Relaxed structures from a DFT study of Be on In's site at the perfect screw dislocation in InP (F-43m)

They can include metastable forms and reference structures, such as a clean host or a free molecule. Learned potentials proposed many of the starting structures, and made any amorphous part.

The defect in the dipole's cell (BeIn287P288, charge -1), relaxed in r2SCAN:
576
Lattice="22.1075 -20.4519 2.0873 21.4886 20.4519 -2.0897 0 0 16.707" pbc="T T T"
In 31.328 10.629 -1.029
P 14.403 9.725 -0.799
P 28.908 9.818 -0.813
In 14.395 7.171 -0.714
P 19.254 6.378 -0.556
P 26.498 6.436 -0.639
P 21.652 9.807 -0.574
In 16.808 10.596 -0.634
In 24.063 10.676 -0.625
P 16.81 13.151 -0.583
In 26.465 14.101 -0.641
In 21.662 7.25 -0.544
P 24.053 13.235 -0.537
In 19.211 14.028 -0.494
P 19.19 16.581 -0.315
In 21.585 17.467 -0.307
P 39.969 -0.471 0.047
In 42.352 0.422 0.037
P 21.485 20.014 -0.01
In 6.016 0.498 0.109
In 34.949 0.363 0.251
P 26.792 -3.738 0.383
In 14.699 -3.076 0.403
P 5.916 3.038 0.414
In 29.195 -2.785 0.465
In 37.426 3.772 0.471
P 32.525 -0.431 0.634
P 12.348 -4.05 0.734
P 35.024 2.911 0.668
In 8.325 3.853 0.673
P 31.659 -7.196 0.842
In 12.287 -6.57 0.816
P 8.331 6.42 0.774
In 32.565 7.19 0.899
P 10.755 9.782 1.007
P 32.555 9.761 1.019
In 10.749 7.219 1.12
P 9.841 -7.26 1.182
In 30.155 3.822 1.152
P 30.144 6.384 1.181
In 34.07 -6.374 1.251
P 34.055 -3.812 1.349
In 13.183 10.578 1.258
In 27.702 10.684 1.304
P 13.229 2.891 1.368
P 15.617 6.338 1.411
P 27.7 13.251 1.411
P 11.147 -0.614 1.516
In 18.027 7.205 1.518
In 25.286 7.281 1.457
P 18.021 9.762 1.471
P 25.282 9.84 1.451
In 20.429 10.635 1.519
In 15.593 13.99 1.503
In 7.339 -2.88 1.567
P 27.735 3.045 1.565
In 15.627 3.78 1.568
P 22.875 6.411 1.55
P 20.419 13.191 1.593
In 22.824 14.066 1.574
P 4.943 -3.79 1.65
In 36.462 -3.037 1.711
P 20.493 2.97 1.712
In 22.894 3.854 1.688
In 27.775 0.496 1.85
P 22.79 16.619 1.765
P 25.397 -0.398 2.001
In 13.457 0.383 1.992
In 20.596 0.425 2.029
P 18.202 -0.464 2.093
In 2.376 0.456 2.091
P 36.395 -0.498 2.158
P 7.231 -0.358 2.176
In 38.776 0.399 2.167
P 20.802 -17.48 2.414
In 23.203 -16.596 2.416
P 23.116 -3.822 2.368
In 18.284 -3.014 2.37
In 25.519 -2.932 2.415
P 20.74 -7.257 2.547
P 15.885 -3.896 2.517
P 38.668 2.941 2.525
In 4.717 3.88 2.52
P 23.185 -14.039 2.563
In 18.334 -13.25 2.609
In 25.592 -13.167 2.638
In 20.744 -9.815 2.607
In 23.149 -6.377 2.55
P 15.926 -14.118 2.721
P 18.335 -10.69 2.665
P 25.598 -10.605 2.661
P 28.023 -7.163 2.703
In 15.895 -6.453 2.659
P 30.505 -3.744 2.663
In 11.036 -3.023 2.693
In 28.006 -9.723 2.8
P 9.551 3.124 2.833
In 33.81 3.767 2.822
In 13.486 -9.873 2.88
P 13.491 -7.314 2.917
In 30.45 -6.312 2.884
P 33.782 6.335 2.957
In 31.405 0.411 3.145
In 9.479 0.588 3.088
In 31.337 10.65 3.141
P 31.388 2.966 3.212
P 35.301 -7.326 3.328
In 8.629 -6.338 3.314
P 11.984 6.348 3.263
In 28.933 7.236 3.307
In 11.986 3.777 3.382
P 14.388 9.752 3.396
P 28.922 9.807 3.355
P 8.662 -3.762 3.518
In 32.907 -3.082 3.514
P 26.505 6.438 3.534
In 14.397 7.193 3.473
In 26.46 14.091 3.53
In 26.517 3.884 3.648
P 19.241 6.362 3.625
In 21.65 7.241 3.634
P 21.645 9.799 3.606
In 16.802 10.601 3.551
In 24.056 10.669 3.554
P 16.797 13.156 3.607
P 24.048 13.227 3.642
P 16.849 2.924 3.707
In 19.201 14.033 3.693
P 37.705 -3.912 3.765
In 3.702 -2.951 3.788
P 24.117 3.009 3.785
In 19.26 3.804 3.775
In 40.093 -3.018 3.882
P 29.069 -0.403 3.928
P 19.173 16.587 3.882
In 21.57 17.472 3.886
P 21.824 -0.436 4.12
In 16.894 0.386 4.119
In 24.208 0.463 4.073
P 14.455 -0.487 4.238
P 40.039 -0.471 4.194
P 3.528 -0.415 4.174
In 42.416 0.422 4.206
P 21.472 20.018 4.21
In 35.343 0.377 4.331
In 5.901 0.456 4.253
In 21.902 -2.982 4.435
P 24.425 -17.448 4.485
In 19.582 -16.637 4.532
P 19.503 -3.869 4.465
In 19.526 -6.424 4.632
P 26.752 -3.782 4.55
In 14.634 -3.034 4.578
In 29.167 -2.918 4.62
P 5.941 3.02 4.595
P 19.561 -14.079 4.682
P 26.804 -14.016 4.733
In 21.968 -13.204 4.659
P 21.963 -10.645 4.699
In 24.373 -9.772 4.736
P 17.121 -7.3 4.732
P 24.369 -7.213 4.66
P 33.062 -0.701 4.739
In 37.437 3.781 4.664
In 14.711 -13.286 4.845
In 17.122 -9.858 4.768
In 26.782 -6.339 4.757
In 29.212 -13.163 4.916
P 14.716 -10.729 4.928
P 29.212 -10.608 4.907
P 12.194 -3.783 4.882
P 35.038 2.895 4.855
In 8.324 3.967 4.895
P 31.646 -7.249 5.027
In 12.233 -6.379 4.983
P 8.315 6.499 4.966
In 31.636 -9.803 5.143
In 32.553 7.204 5.082
P 10.754 9.792 5.194
P 32.549 9.771 5.193
In 10.755 7.232 5.299
P 9.836 -7.23 5.359
In 34.098 -6.586 5.43
In 30.155 3.769 5.395
P 30.147 6.351 5.359
P 34.162 -4.076 5.526
In 13.178 10.585 5.479
In 27.696 10.676 5.465
P 13.21 2.831 5.583
P 15.606 6.322 5.595
In 25.285 7.27 5.631
P 25.28 9.828 5.623
P 27.685 13.236 5.583
In 7.359 -2.924 5.721
P 27.73 3.013 5.726
P 22.875 6.406 5.723
In 18.018 7.198 5.699
P 18.016 9.758 5.652
In 20.426 10.634 5.698
In 15.582 13.987 5.701
P 4.948 -3.805 5.825
In 15.612 3.755 5.76
P 20.418 13.193 5.773
In 22.826 14.07 5.752
In 36.504 -3.09 5.871
P 20.497 2.967 5.882
In 22.899 3.851 5.86
P 22.795 16.626 5.945
In 27.841 0.47 6.014
In 9.451 0.554 6.044
P 18.199 -0.478 6.185
P 25.426 -0.399 6.171
In 20.585 0.419 6.16
P 36.585 -0.556 6.307
P 7.111 -0.416 6.308
In 38.908 0.393 6.34
In 2.373 0.455 6.319
In 13.354 0.347 6.426
In 18.271 -3.022 6.527
P 20.814 -17.482 6.59
In 23.21 -16.601 6.591
P 15.874 -3.908 6.648
P 23.119 -3.824 6.551
In 25.523 -2.934 6.597
P 23.188 -14.045 6.739
P 20.738 -7.255 6.732
In 23.147 -6.379 6.733
P 38.689 2.927 6.698
In 4.715 3.879 6.676
In 18.341 -13.244 6.79
In 25.594 -13.172 6.818
P 25.587 -10.616 6.838
In 20.745 -9.813 6.789
In 15.893 -6.464 6.818
P 30.414 -3.807 6.826
P 15.934 -14.112 6.911
P 18.336 -10.685 6.851
P 27.993 -7.203 6.877
In 13.482 -9.869 7.02
In 28 -9.759 6.975
P 13.48 -7.309 7.014
P 32.957 -0.642 6.979
P 9.539 2.991 6.966
In 33.745 3.765 7.026
In 30.413 -6.361 7.058
In 11.042 -3.131 7.125
P 33.773 6.339 7.129
In 31.326 10.634 7.323
P 11.968 6.349 7.44
In 8.61 -6.362 7.502
In 32.84 -3.154 7.471
P 31.333 2.976 7.496
In 11.939 3.782 7.537
In 28.915 7.253 7.46
P 28.908 9.813 7.521
P 35.283 -7.319 7.591
P 11.148 -0.613 7.606
P 14.39 9.741 7.59
P 8.614 -3.801 7.729
P 26.503 6.414 7.702
In 14.389 7.182 7.656
In 16.801 10.602 7.735
In 24.066 10.673 7.727
In 26.47 14.095 7.708
In 26.525 3.854 7.834
P 19.257 6.375 7.801
In 21.665 7.246 7.811
P 21.656 9.803 7.781
P 16.791 13.157 7.799
P 24.057 13.232 7.817
P 16.887 2.933 7.886
In 19.284 3.822 7.949
In 19.195 14.031 7.873
P 37.671 -3.916 7.984
In 3.71 -2.94 7.963
P 24.112 3 7.958
In 40.059 -3.022 8.08
P 19.157 16.584 8.069
In 21.557 17.465 8.064
P 28.893 -0.436 8.18
In 35.133 0.315 8.245
In 24.171 0.45 8.222
P 21.773 -0.435 8.288
In 17.107 0.405 8.29
P 14.773 -0.532 8.389
P 39.986 -0.481 8.45
P 3.608 -0.401 8.371
In 42.365 0.415 8.423
P 21.453 20.009 8.395
In 6.01 0.498 8.474
In 31.224 0.556 8.461
P 19.479 -3.863 8.638
In 21.882 -2.981 8.606
P 24.42 -17.446 8.669
In 19.594 -16.634 8.709
P 26.739 -3.802 8.729
In 21.971 -13.208 8.834
P 24.361 -7.224 8.84
In 19.512 -6.42 8.811
In 14.701 -3.074 8.757
In 29.153 -2.932 8.831
P 5.916 3.04 8.774
In 37.402 3.74 8.818
P 19.566 -14.08 8.859
P 26.807 -14.015 8.914
P 21.963 -10.652 8.876
In 17.108 -9.851 8.948
In 24.371 -9.78 8.917
P 17.103 -7.29 8.912
In 26.771 -6.353 8.936
In 14.697 -13.263 9.022
P 35.001 2.826 8.994
In 8.325 3.858 9.031
In 29.209 -13.141 9.129
P 14.692 -10.696 9.105
P 29.214 -10.589 9.1
P 12.35 -4.048 9.087
P 8.331 6.426 9.134
P 31.629 -7.218 9.21
In 12.288 -6.567 9.17
In 31.641 -9.779 9.33
In 32.562 7.22 9.265
P 10.749 9.798 9.375
P 32.557 9.786 9.376
P 9.841 -7.256 9.533
In 10.748 7.232 9.481
In 34.027 -6.378 9.614
In 30.131 3.949 9.58
P 30.121 6.485 9.551
In 13.16 10.644 9.634
In 27.708 10.677 9.649
P 33.989 -3.805 9.705
P 13.231 2.892 9.723
P 15.621 6.339 9.769
In 25.296 7.271 9.802
P 18.025 9.762 9.828
P 25.289 9.831 9.798
P 27.705 13.245 9.758
In 7.342 -2.882 9.92
P 11.151 -0.614 9.869
P 27.743 3.014 9.912
In 15.63 3.78 9.923
P 22.885 6.402 9.9
In 18.031 7.205 9.874
In 20.433 10.633 9.872
P 20.422 13.189 9.946
In 15.556 14.036 9.869
In 22.827 14.062 9.926
P 4.947 -3.796 10.003
In 36.413 -3.024 10.045
In 22.904 3.844 10.04
P 20.5 2.965 10.064
P 22.79 16.614 10.117
In 27.694 0.448 10.242
In 13.461 0.383 10.346
P 18.21 -0.465 10.447
P 36.209 -0.496 10.446
P 25.319 -0.419 10.358
In 20.607 0.42 10.386
P 7.236 -0.359 10.532
In 38.637 0.37 10.511
In 2.35 0.451 10.469
P 23.099 -3.836 10.721
In 18.288 -3.015 10.725
P 20.805 -17.485 10.776
In 23.205 -16.599 10.775
In 25.502 -2.949 10.77
P 23.183 -14.044 10.921
P 20.73 -7.267 10.903
In 23.137 -6.388 10.909
P 15.888 -3.893 10.871
P 38.635 2.918 10.876
In 4.713 3.882 10.879
In 18.327 -13.264 10.963
In 25.589 -13.172 10.996
P 18.329 -10.702 11.02
P 25.59 -10.612 11.018
In 20.737 -9.825 10.964
In 15.898 -6.449 11.015
P 30.448 -3.753 11.011
In 11.039 -3.021 11.047
P 15.919 -14.142 11.069
P 27.999 -7.177 11.06
In 13.491 -9.86 11.239
In 27.998 -9.731 11.159
In 30.416 -6.305 11.246
P 9.553 3.126 11.188
In 33.773 3.759 11.183
P 13.494 -7.304 11.273
In 31.334 0.539 11.331
P 33.787 6.333 11.298
In 9.484 0.59 11.439
In 31.339 10.658 11.504
P 31.339 3.09 11.629
P 11.987 6.353 11.617
P 35.247 -7.243 11.732
In 8.632 -6.339 11.668
In 11.989 3.782 11.736
In 28.918 7.275 11.693
P 14.388 9.768 11.74
P 28.917 9.837 11.723
In 32.818 -2.912 11.826
In 14.397 7.206 11.821
P 8.667 -3.763 11.87
P 26.503 6.436 11.887
In 16.802 10.617 11.899
In 24.064 10.663 11.902
P 16.792 13.174 11.948
In 26.468 14.084 11.88
In 26.523 3.878 11.988
P 19.25 6.357 11.975
In 21.659 7.235 11.983
P 21.654 9.793 11.955
P 24.056 13.22 11.989
In 19.198 14.04 12.037
In 3.702 -2.957 12.139
P 16.856 2.919 12.057
P 24.121 3.005 12.142
In 19.266 3.799 12.127
P 37.608 -3.863 12.153
P 19.16 16.595 12.217
In 21.56 17.472 12.229
In 40.014 -3.007 12.251
P 29.024 -0.319 12.304
P 3.532 -0.421 12.531
P 21.822 -0.438 12.489
In 16.901 0.382 12.472
In 24.207 0.459 12.455
P 21.449 20.018 12.538
P 14.46 -0.487 12.592
P 39.876 -0.464 12.588
In 42.292 0.409 12.58
In 5.903 0.456 12.606
In 35.009 0.277 12.689
P 24.42 -17.451 12.847
P 19.504 -3.871 12.823
In 21.904 -2.984 12.794
In 19.553 -16.654 12.882
P 26.748 -3.767 12.902
In 14.637 -3.033 12.933
P 5.943 3.02 12.949
P 19.549 -14.094 13.038
In 21.957 -13.212 13.015
P 24.367 -7.211 13.017
In 19.526 -6.426 12.99
In 29.146 -2.821 12.952
P 32.715 -0.684 13.008
In 37.388 3.748 13.012
P 26.805 -14.013 13.091
P 21.959 -10.652 13.055
In 17.123 -9.86 13.123
In 24.369 -9.771 13.093
P 17.122 -7.303 13.087
In 26.779 -6.322 13.114
In 14.711 -13.289 13.194
P 12.196 -3.779 13.238
P 34.998 2.843 13.19
In 8.325 3.971 13.249
In 29.213 -13.149 13.275
P 14.719 -10.732 13.281
P 29.217 -10.592 13.266
In 12.235 -6.375 13.34
P 8.319 6.504 13.32
P 31.637 -7.199 13.389
In 32.556 7.193 13.437
In 31.635 -9.759 13.505
P 10.758 9.806 13.541
P 32.553 9.764 13.548
In 10.757 7.244 13.65
P 9.838 -7.223 13.717
P 30.138 6.389 13.743
In 34.048 -6.393 13.832
In 30.136 3.816 13.792
In 13.178 10.616 13.814
In 27.693 10.684 13.836
P 13.213 2.829 13.933
P 15.612 6.317 13.934
P 27.684 13.242 13.945
P 33.991 -3.855 13.989
In 18.022 7.198 14.044
In 25.286 7.271 13.986
P 18.022 9.758 13.991
P 25.28 9.83 13.98
In 20.432 10.634 14.042
In 15.586 14.015 14.043
In 7.365 -2.926 14.071
P 27.713 3.051 14.093
In 15.615 3.752 14.107
P 22.876 6.407 14.079
P 20.426 13.192 14.111
In 22.833 14.068 14.096
P 4.956 -3.811 14.171
P 20.499 2.967 14.238
In 22.901 3.851 14.213
In 36.382 -3.022 14.279
P 22.804 16.624 14.279
In 27.866 0.514 14.414
In 9.457 0.553 14.392
P 18.201 -0.479 14.544
In 20.587 0.419 14.525
P 25.453 -0.38 14.556
P 7.12 -0.418 14.656
In 38.657 0.367 14.746
In 2.356 0.455 14.658
P 36.255 -0.494 14.79
In 13.354 0.346 14.778
P 20.785 -17.49 14.945
In 23.189 -16.609 14.945
P 23.129 -3.817 14.912
In 18.272 -3.023 14.883
P 15.875 -3.91 15.003
In 25.534 -2.916 14.954
In 4.711 3.881 15.025
P 23.184 -14.048 15.093
In 18.325 -13.259 15.145
In 20.742 -9.816 15.145
P 20.742 -7.256 15.089
In 23.152 -6.373 15.091
P 38.652 2.922 15.054
In 25.591 -13.164 15.172
P 18.333 -10.696 15.206
P 25.596 -10.603 15.192
P 28.017 -7.163 15.231
In 15.893 -6.466 15.173
P 30.409 -3.701 15.169
P 15.918 -14.136 15.261
In 28.008 -9.726 15.33
P 9.541 2.99 15.316
In 13.483 -9.873 15.374
P 13.48 -7.312 15.369
In 30.432 -6.268 15.419
In 33.717 3.683 15.353
In 11.042 -3.13 15.48
P 33.757 6.278 15.476
P 31.325 2.776 15.789
P 11.972 6.345 15.785
In 28.917 7.259 15.843
P 35.288 -7.286 15.913
In 8.61 -6.36 15.86
In 11.94 3.78 15.886
In 32.704 -2.769 16.006
P 11.148 -0.613 15.96
P 8.614 -3.8 16.085
P 16.885 2.934 16.238
In 26.507 3.88 16.189
P 37.672 -3.888 16.316
In 3.718 -2.941 16.305
P 24.105 3.007 16.32
In 19.282 3.825 16.3
In 40.063 -3.015 16.422
Be 31.064 0.717 16.359
P 29.148 -0.243 16.54
In 17.101 0.406 16.643
In 24.186 0.458 16.593
P 14.769 -0.534 16.743
P 3.615 -0.401 16.699
P 21.785 -0.429 16.653
P 24.415 -17.446 17.018
P 19.483 -3.862 16.994
In 21.887 -2.975 16.962
In 19.563 -16.647 17.06
P 19.559 -14.088 17.213
In 21.965 -13.206 17.186
P 21.972 -10.645 17.229
P 24.391 -7.197 17.194
In 19.511 -6.42 17.164
P 26.809 -14.012 17.264
In 17.101 -9.86 17.3
In 24.382 -9.759 17.269
P 17.101 -7.296 17.265
In 26.806 -6.303 17.287
In 14.677 -13.292 17.372
P 29.222 -10.578 17.449
In 29.211 -13.133 17.48
P 14.685 -10.718 17.456
In 31.649 -9.761 17.675
